DFT results

With PBEsol on r2SCAN+rVV10 geometries, we obtain for a shorted capacitor of polar (Pca21) Hf0.5Zr0.5O2 (001) between Zr-ended ZrB2(0001) electrodes (8 cation planes thick, ordered alloy, AlB2-type ZrB2 strained to fit the film, abrupt single-domain model, polarization counted from cubic fluorite) (remark: the same calculation in r2SCAN+rVV10 missed its lab check; includes any change in the interface's bonding) a change in the electron barrier on polarization switching (pointing away from the electrode minus toward it) of 0.34 eV.

Calculations on adsorbed NH3 on Rh(111) with detailed balance with unit sticking on r2SCAN+rVV10//rev-vdW-DF2 (remark: the same calculation in rev-vdW-DF2 missed its lab check on binding energies; the slab's lower magnetic state isn't used) yield a log10 of the desorption rate constant in s⁻¹ (200 °C) of 3.0, a log10 of the desorption rate constant in s⁻¹ (300 °C) of 5.1 and a log10 of the desorption rate constant in s⁻¹ (400 °C) of 6.5.

Calculations on a Co(i) center in monoclinic HfO2 (charge +1, spin 1, about Ci symmetry, nucleus: Co with 4 O at 2.00 to 2.04 Å and 2 Hf at 2.48 Å, part of the defect and with the most spin) with r2SCAN on HSE06 geometries (remark: not checked against measurements) yield a quadrupole coupling eQVzz/h of ⁵⁹Co of 166 MHz.

With PBEsol (partly with r2SCAN force constants) + T-matrix and Boltzmann transport, we obtain for a Mn(Si) center in Si (neutral charge state, spin moment 3 μ_B, defect density 1×10²⁰ cm⁻³) (remark: the same calculation in r2SCAN missed its lab check; leaves out scattering by the defect's spin or reorientation; rough, as its electronic state depends on the k-points; rough, as an atom is too loosely held to be harmonic) a lattice thermal conductivity at 300 K (with only the defect's mass change) of 104 W/(m K) and a lattice thermal conductivity at 300 K (with only the defect's force-constant change) of 29.3 W/(m K).

Calculations on H2O adsorbed on a full inhibitor layer of hexamethyldisilazane (bound by SiMe3(NHSiMe3) → Si2C6H18N* + ½ H2; 2.0 per nm²) on bare W(110) (1.48 nm² cell) with r2SCAN+rVV10 (remark: includes a rearrangement of the surface; some of the layer's molecules broke further as it was packed) yield a change in the cell's dipole moment on adsorption (positive if its positive end points outward) of -0.03 e Å, a change in work function on adsorption of 0.04 eV, a zero-point correction to the adsorption energy of 0.10 eV and a harmonic entropy of adsorption (250 °C, 1 bar) of -159 J/(mol K).

With r²SCAN, we obtain for a Si dangling bond (backed by three Si, a model of the Pb1 centre) near the interface of SiO2 on Si(001) (0.6 Å into the Si from interface 2, total charge 0, reaction: Si• + H2 → Si-H + H) (remark: one path at one site in one model; the same calculation in HSE06 missed its lab check) a forward barrier of 1.03 eV.

Calculations on Be on Si's site next to interstitial H in 4H-SiC in P63mc (4H polytype, charge -1, nearly C3v symmetry, local vibrational mode: the 3rd highest of 4, in a phonon gap) with RPBE at r2SCAN's lattice (remark: its lab check passed, but had no case like this) yield a harmonic wavenumber of 671 cm-1.

With r2SCAN+rVV10, we obtain for 3-hexyne adsorbed on TiN(111), with a full layer of O in the places of the next N, and H on one O in three (molecular adsorption, coverage 0.62 nm⁻²) (remark: an idealized termination) a deformation energy of the surface of 0.02 eV, a deformation energy of the adsorbate of 0.01 eV, an interaction energy of the deformed adsorbate and surface of -0.88 eV and a nonlocal dispersion term of the adsorption energy of -0.42 eV.

With HSE06//r2SCAN+rVV10, we obtain for the removal of one surface atom as H2O(g) on initially bare wurtzite ZnO(10-10), after adsorbing 1.5 H per nm² (1.34 nm² cell) (remark: not checked against measurements; an upper bound) a removal energy (at the easiest site found, with any ligands taken from the surface) of 1.01 eV.

Calculations on the aqueous half-reaction [Ce(HO2)2(H2O)5]²⁺ + e⁻ ⇌ [Ce(HO2)2(H2O)5]⁺ (ligand, in any protonation state: peroxide) with LC-ωPBE-D3(BJ)/SMD//B3LYP-D4 with no outer waters and a literature proton hydration energy (remark: the same calculation in ωB97M-V/SMD missed its lab check; the method's mean absolute error on like measurements is 0.44 V) yield a standard reduction potential vs SHE of 1.39 V.

With r2SCAN on HSE06 geometries, we obtain for a N(O) center in rutile GeO2 in #136 (charge 0, spin 1/2, about C2v symmetry, nucleus: O with 3 Ge at 1.88 to 1.90 Å, 2.47 Å from the atom with the most spin) a quadrupole coupling eQVzz/h of ¹⁷O of 7.41 MHz and a net spin on the atom (in its Voronoi cell) of 0.002 electrons.

Calculations on the reaction O-H* + MoCl5 → O-MoCl4* + HCl at a full inhibitor layer of (dimethylamino)dimethyl(octyl)silane (bound by SiMe2(nOct)(NMe2) + H* → SiC10H23* + C2H7N; 2.7 per nm²), less one molecule per cell, on amorphous Al2O3 with 7.2 OH per nm² (1.11 nm² cell, gas at 10 Pa) with transition-state theory on HSE06-D3(BJ)//r2SCAN+rVV10 (remark: not checked against measurements; energies may be too low, as the slab itself rearranged; one patch of a glass that a learned potential made; the slab has a lower form; with estimated vibrations) yield a Arrhenius activation energy of the reaction from the adsorbed state (400 °C) of 0.69 eV, a log10 of the rate constant of the reaction from the adsorbed state in s⁻¹ (400 °C) of 5.8, a log10 of the reverse rate constant in s⁻¹ (400 °C) of 8.3 and a log10 of the reaction probability per collision (400 °C) of -4.4.

Calculations on diffusion of the F(O)-V(O) complex in cassiterite (SnO2) (path: the lowest for long-range travel, charge +3) with GGA-PBEsol (remark: the pair may not be bound; a rival form or path lies close; not checked against measurements) yield a migration volume (positive if pressure raises the barrier) of -0.4 Å³, a slope of the migration barrier with tensile biaxial strain in the (001) plane of 17 meV/%, a slope of the migration barrier with tensile strain under uniaxial stress along [100] (minimum over orientations) of -42 meV/% and a slope of the migration barrier with tensile strain under uniaxial stress along [100] (maximum over orientations) of 48 meV/%.

Calculations on TiP-type HfAs (structure optimized with r2SCAN) with r2SCAN + Boltzmann transport with a constant mean free path (remark: this method missed its lab check) yield an apparent carrier density from the size of the mean Hall coefficient at 295 K of 0.576 ×10²² cm⁻³ and a Hall mobility at 295 K per nm of mean free path of 3.98 cm²/(V s).

Calculations on an In atom (with a share of the trapped electrons; neighbours O at 2.12, 2.16, 2.29 and 2.34 Å; nearest metal In at 2.75 Å; 3.36 Å from the defect) at interstitial H (charge -1; as a hydroxyl; nearest metals Zn at 2.4 Å, Ga at 2.4 Å, Zn at 2.5 Å, In at 2.7 Å and In at 2.8 Å) in amorphous InGaZnO4 with r2SCAN ΔSCF (remark: not checked against measurements; a learned potential made the glass; metals trap two of the electrons, and in HSE06 such forms are almost never as stable as charge +1; without the cell's charged background, about 0.2 eV higher per unit of positive charge) yield a core-level In 3d binding-energy shift (relative to its element's mean in the defect-free film) of -0.42 eV.

Calculations on an interstitial Mg atom in Si-rich hydrogenated amorphous silicon nitride (a-SiN:H) containing 13 at.% H (mean over the most stable site of each cell) with HSE06 on r2SCAN geometries (remark: not checked against measurements; the glass is a bond-switching model) yield a transition level above valence band (+2/0) of 1.30 eV.